First-principles data

fragmentation of surface-bound CH3NH into CH3 and NH adsorbates on NiSi(010) (Ni and Si in the terminating layer, unit cell edges b < a < c) | optB88-vdW//rev-vdW-DF2 (remark: not checked against measurements) | reaction energy relative to isolated adsorbed species, without coadsorbate interactions: -0.86 eV
alpha-quartz silica, pair made of arsenic on the silicon site and a hydrogen interstitial (As_Si–H_i), overall spin moment 0 μB when the defect charge is +2, 1 μB when it is +1 | HISS (remark: it has rearranged away from the named sites; one charge is never the lowest (negative U); the pair isn't bound at some charges; such values missed their lab check) | vertical emission energy for radiative capture of an electron by the defect in charge state +2: 1.75 eV | vertical photoionisation energy for hole release from charge state +2: 7.23 eV
diniobium nitride in P-31m, No. 162, nickel diffusion by exchange with a vacancy, Nb-site substitutional–vacancy pair, vacancy also on the Nb site | RPBE on r²SCAN geometries (remark: not checked against measurements; activation energies built on it missed their lab check) | in-plane migration barrier, (001) plane: 2.83 eV | upper bound on the migration barrier for three-dimensional diffusion: 2.90 eV | energy of the highest solute–vacancy exchange transition state above the lowest-energy solute–vacancy pair: 1.37 eV
decomposition of surface-bound CH3C(CH2)OH to surface-bound CH3C(CH)OH and hydrogen adatom on Ru(10-11) | harmonic transition-state theory on optB88-vdW//rev-vdW-DF2 (remark: the same calculation in rev-vdW-DF2 missed its lab check on barriers) | base-10 logarithm of the forward reaction rate constant in s⁻¹ at 200 °C: 10.2 | base-10 logarithm of the forward reaction rate constant in s⁻¹ at 300 °C: 10.8 | base-10 logarithm of the forward reaction rate constant in s⁻¹ at 400 °C: 11.1 | log10 k_b (s⁻¹ per site, unit coverages) at 300 °C: 6.5 | log10 of the reactive sticking probability at 300 °C: 0.0
CuAu-type InGaAs2, missing indium atom (VIn), overall spin moment 2 μB when the defect charge is -1, 1 μB when it is -2 | DFT-HSE06 | trap level E_t − E_v (−/2−): 0.49 eV | trap depth E_c − E_t (−/2−): 0.14 eV
amorphous In-Ga-Zn oxide (In:Ga:Zn = 4:2:3), O atom (bonded to 3 In; 2.93 Å from the defect) at an O vacancy holding one H (charge +1; as H on metal; the missing O was bonded to 3 In and 1 Zn; nearest metals In at 2.1 Å, In at 2.3 Å, Zn at 2.4 Å, In at 2.7 Å and Zn at 3.1 Å) | HSE06 on r²SCAN geometries (remark: such values missed their lab check; a learned potential made the glass) | C_Q(¹⁷O): 5.20 MHz
plasma-free ALD of Mo metal on Mo(110) by successive pulses of Mo(C6H6)(CO)3, O3 and H2, doses: 10 Pa for 2 s then 100 Pa for 10 s then 100 Pa for 10 s, with 5 s purges | a mean-field microkinetic model on rev-vdW-DF2 (worse than guessing on published processes) (remark: this model missed its lab check; the model has no sink for the precursor's carbon, so any that stays limits growth; saturation is unsure, as dense layers rebuild the surface; unlimited, CVD-like growth from an endless supply of gas, with solid C favoured; the precursor alone deposits more if its residues can form a compound) | net number of Mo atoms deposited per unit area per cycle at 400 °C: 56 atoms/nm²
amorphous In-Ga-Zn-O (In:Ga:Zn = 10:1:1), O atom (bonded to 1 In and 2 Ga; 3.41 Å from the defect) at an O vacancy holding two H (charge +2; as one H on metal and a hydroxyl; the missing O was bonded to 3 In; nearest metals In at 1.8 Å, In at 2.3 Å, In at 2.3 Å, In at 3.2 Å and In at 3.6 Å) | LAK on r²SCAN geometries (remark: such values missed their lab check; a learned potential made the glass) | C_Q(¹⁷O): 5.07 MHz
Re on Hf's site beside a vacancy of S in free-standing monolayer 1T-HfS2 | rev-vdW-DF2 (remark: such values missed their lab check) | acceptor ionization energy (0/−): 1.02 eV | trap depth E_c − E_t (0/−): 0.20 eV | charge-state transition energy E(0/-1) on the absolute vacuum scale: -5.50 eV
low-density a-InGaZnO4 model with ρ = 5.53 g·cm⁻³, Zn atom (neighbours O at 1.94, 1.99 and 2.02 Å; H at 1.65 Å; nearest metal Zn at 2.92 Å; 1.65 Å from the defect) at interstitial H (charge -1; as H on metal; nearest metals Zn at 1.7 Å, Zn at 1.7 Å, Ga at 3.3 Å, Zn at 3.5 Å and In at 3.7 Å) | DFT-r2SCAN (remark: such values missed their lab check; a learned potential made the glass; usually not the lowest form at this charge) | ⁶⁷Zn C_Q: -10.8 MHz | η (EFG): 0.61
ScRuSi in Pnma | DFT-r2SCAN (remark: not checked against measurements) | electron-phonon coupling parameter: 0.668 | transport electron-phonon coupling constant λ_tr along a: 0.677 | electron–phonon transport coupling parameter λ_tr for current along b: 0.698 | c-axis transport electron–phonon coupling constant: 0.694 | Allen-Dynes logarithmic average phonon frequency: 19.1 meV
diamond cubic silicon, pair made of a substitutional antimony impurity and a hydrogen interstitial (Sb_Si–H_i), charge 0, atom: Si with 1 H at 1.56 Å, 3 Si at 2.33 Å and 1 Sb at 2.88 Å, 1.6 Å from the defect | r²SCAN ΔSCF (remark: such values missed their lab check; one k-point can split like atoms by about 0.3 eV; the frozen core may make Si's shifts 10 to 20% too large; it gave Si-H's shift the wrong sign) | Si 2p BE shift vs. pristine crystal: -0.14 eV
the reaction CH3C(CH2)CH3* → CH3C(CH2)CH2* + H* on Al/Rh-terminated RhAl(110) | r²SCAN+rVV10//rev-vdW-DF2 (remark: not checked against measurements) | reaction energy relative to isolated adsorbed species, without coadsorbate interactions: -0.16 eV
beta-silicon nitride, pair made of oxygen on the nitrogen site and oxygen on the nitrogen site (ON–ON), C1 geometry, q = 0 | HSE06 at r²SCAN's lattice (remark: the structure may be metastable in r2SCAN) | average distance to 2 neighbouring Si atoms from the defect O whose closest Si is nearer: 1.617 Å | average distance to 2 neighbouring Si atoms from the defect O whose closest Si is further away: 1.640 Å
OH-covered wurtzite CoO(0001) (5.7 bridging OH/nm²) as a model for the native oxide on Co, HfCl4 adsorbed on a full inhibitor layer of butanethiol (bound by BuSH + OH* → C4H9S* + H2O; 5.7 per nm²), A = 1.40 nm² per cell | rev-vdW-DF2//r²SCAN+rVV10 (remark: not checked against measurements; this method nearly closes the oxide's gap) | ΔE_ads for the molecularly adsorbed state (negative = stable): -0.28 eV
V_O + F near the interface of a-Al2O3 on a-InGaZnO4, 5.1 Å into the a-Al2O3 from interface 1 | HISS (remark: one site in one model; a nearby site is lower; a lower state of another sort isn't counted; a lower structure may be missing; not checked against measurements) | energy change on passivation, atoms exchanged with F2 molecules, Fermi level at midgap of amorphous InGaZnO4 (negative if exothermic): -4.31 eV | ΔE_pass for HF → passivated defect + 1/2 H2, E_F at midgap of a-InGaZnO4 (negative = exothermic): -1.27 eV
SiBr3N(CH3)2* dissociation into SiBr2N(CH3)2* and Br* on the Si-terminated C49-TiSi2(021) surface (a < c < b) | harmonic transition-state theory on RPBE//rev-vdW-DF2 | log10 k_b (s⁻¹ per site, unit coverages) at 300 °C: 0.3 | log10 of the reactive sticking probability at 300 °C: -15.6
Sc_Al at the 180° domain wall parallel to (10-10) in hexagonal wurtzite AlN, zigzag IDB* wall, defect charge q = 0, A_wall = 93 Å² per defect, flat-wall switching path | PBEsol on r²SCAN+rVV10 geometries (remark: not checked against measurements) | ΔE‡ of the domain-wall step through the defect, easier direction: 2.813 eV | barrier to the wall stepping through the defect in the less favorable direction: 2.928 eV | overall energy barrier for the domain wall to pass the defect, easier direction: 2.954 eV | overall DW propagation barrier across the defect site (harder direction): 2.971 eV | domain-wall motion barrier without the defect, for the same wall area: 2.868 eV
tantalum in Im-3m, No. 229, silicon atoms randomly occupying tantalum lattice sites, 12.0 for every 100 atomic sites of the perfect crystal | DFT-PBEsol | typical nearest-neighbor distance d(Si–Si): 3.39 Å | typical separation of Si from its nearest Ta neighbour: 2.69 Å | typical nearest-neighbor distance d(Ta–Ta): 2.77 Å
costibite cobalt antimony sulfide, r2SCAN-optimized geometry with lattice parameters a < b < c | r²SCAN+SOC + Boltzmann transport with a constant mean free path (remark: the same calculation in r2SCAN missed its lab check; its Fermi surface is small, so slight doping could change this greatly; it has a gap, or nearly one, in some functional, so may be no metal) | n_H(295 K) from the magnitude of the mean Hall coefficient: 0.0684 ×10²² cm⁻³ | carrier Hall mobility normalised to a mean free path of 1 nm at 295 K: 1.71 cm²/Vs
decomposition of surface-bound CH3N(CH3)CH2C(CH3)(O)O to surface-bound CH3N(CH2)CH2C(CH3)(O)O and hydrogen adatom on Cu(111) | rev-vdW-DF2 | d_TS(C-H), breaking bond: 1.83 Å | rigid-slab imaginary frequency at the first-order saddle point, given as a positive number: 338 1/cm | q_Bader(ads) at the TS: -0.96 e | zero-point energy correction to the forward activation energy: -0.21 eV
4H-silicon carbide, silicon interstitial (Si_i), 4H polytype, charge +3, spin 1/2, about C3v symmetry, nucleus: C with 4 Si at 1.82 to 1.90 Å, 4.1 Å from the atom with the most spin, mean of 3 alike | r²SCAN on HSE06 geometries (remark: this charge is never the stable one; in a test radical the isotropic part was over 25% off the all-electron value) | ¹³C isotropic hyperfine parameter a_iso: 26.7 MHz | anisotropic ¹³C HFC A_aniso (A∥ = A_iso + 2A_aniso): 2.39 MHz
metathesis reaction Rh(CH2CHCH2)(CO)2 + Zn(C2H5)2 → Rh(C2H5)(CO)2 + Zn(CH2CHCH2)(C2H5) in the gas phase | collision-limit rate theory on ωB97M-V//ωB97X-D3(BJ) (remark: not checked against measurements; no saddle was found, and the real rate may be far lower; one step's saddle wasn't found in DFT) | log10 rate constant (upper bound, cm3 molecule-1 s-1, 100 °C, high-P limit): -22.0 | log10 rate constant (upper bound, cm3 molecule-1 s-1, 200 °C, high-P limit): -19.2 | log10 rate constant (upper bound, cm3 molecule-1 s-1, 300 °C, high-P limit): -17.4 | log10 rate constant (upper bound, cm3 molecule-1 s-1, 400 °C, high-P limit): -16.1
Ti(0001) slab with a single Mo-for-Ti substitution at 4.5 Å depth | r²SCAN+rVV10 on rescaled rev-vdW-DF2 geometries (remark: the same calculation in rev-vdW-DF2 missed its lab check on pure metals; magnetic, but relaxed without spin; run without spin, though it may be magnetic) | formation energy of substitutional Mo on the Ti site (referenced to the elemental solids): 0.53 eV
amorphous HfO2 with 6.7 OH per nm², reaction O-H* + HfCp(NMe2)3 → O-Hf(C5H5)(NMe2)2* + HNMe2 (HfCp(NMe2)3 = (cyclopentadienyl)tris(dimethylamido)hafnium) at a full inhibitor layer of aniline (bound by aniline + OH* → C6H6N* + H2O; 4.2 per nm²), 1.19 nm² cell | rev-vdW-DF2//r²SCAN+rVV10 (remark: not checked against measurements; a surface atom is drawn up, over an unknown barrier; one patch of a glass that a learned potential made) | ΔE_rxn (separated reactants → separated products): 0.95 eV
gas-phase reaction RuCp(allyl)(CO) + H2 → Ru(allyl)H(CO) + CpH | ωB97M-V//PBE0-D3(BJ) (remark: not checked against measurements) | reaction enthalpy ΔH_r at T = 298 K: 238.1 kJ/mol | Gibbs energy change on reaction at 298 K and 1 bar: 214 kJ/mol | Gibbs energy change on reaction at 500 K and 1 bar: 198 kJ/mol | Gibbs energy change on reaction at 700 K and 1 bar: 183 kJ/mol
one Sn adatom on unsupported monolayer graphene bearing a divacancy in the 555-777 configuration, as adsorbed, periodic sheet model with 70 atoms | r²SCAN+rVV10 | electron work function at the surface on the atom's side: 3.83 eV
substitutional Ge on one Si site 1.9 Å below the Si-terminated NbSi2(10-12) surface | rev-vdW-DF2 (remark: this method missed its lab check on pure metals) | formation energy of substitutional Ge on the Si site (referenced to the elemental solids): 0.45 eV | solute segregation energy (zero at the corresponding site 4.1 Å deep, negative where this site is more stable): 0.06 eV
fluorinated rutile GeO2(110), with 5.6 terminal F and 5.6 bridging F per nm², surface O atom (bonded to 3 Ge; 3.1 Å below the surface's top heavy atom; one of 6 alike) | PBEsol ΔSCF on r²SCAN+rVV10 geometries (remark: its lab check passed, but had no case like this) | O 1s core-electron binding energy (CEBE) relative to vacuum after calibration to a single measured line: 539.60 eV | O 1s relative binding energy (substrate line set to zero): 0.41 eV
elementary step Al(CH3CH(CH2)CH3)3Cl* → Al(CH3CH(CH2)CH3)2Cl* + CH3CH(CH2)CH3* over the Al–Ir-terminated (110) surface of IrAl | optB88-vdW//rev-vdW-DF2 (remark: this method puts whole depositions too far uphill; a bond is so stretched that an adsorbate may be little more than its pieces; an adsorbate has partly split) | reaction energy relative to isolated adsorbed species, without coadsorbate interactions: -1.17 eV
the gas-phase dissociative electron attachment e⁻ + BuPO3H2 → nBu⁻ + PO(OH)2, parent molecule: butylphosphonic acid | B2GP-PLYP-D3(BJ)//ωB97X-D3(BJ) (remark: not checked against measurements) | reaction threshold energy from thermochemistry at 0 K: 3.95 eV
wet-etch reaction in which aqueous OH⁻ breaks the Si-Si bond of silicon modeled as a Si(SiH3)F2-SiH3 cluster, explicit solvation by 3 further H2O, 1 mol dm⁻³ etchant, associative mechanism as an alternative to the lowest route found | r²SCAN-D4/SMD//B3LYP-D4 (remark: this method missed its lab check) | Gibbs energy of activation at 25 °C taken as the largest increase from the reactants or any preceding minimum: 45.7 kJ/mol